Calculated properties

polar o-phase (Pca21) HfO₂ (111) film with 6 layers of metal ions and vacuum on both sides, polar c axis, 1×2 cell, 2 OH⁻ on the P+ face, 2 H⁺ on the P− face and 1 Si_Hf per 90 Å², Si in the P− surface cation layer / one-shot HSE06 on r2SCAN+rVV10 orbitals and geometries (remark: not checked against measurements) / Si solution energy E_sol (α-cristobalite as source, monoclinic HfO₂ as by-product): 0.987 eV per Si